Compound	Space group	Functional	Remark	Highest zone-center phonon [cm-1]
Ca4PAsBr2	P2/m	DFT-r2SCAN	without LO-TO splitting	277
CaGe	Cmcm	DFT-PBEsol	without LO-TO splitting	223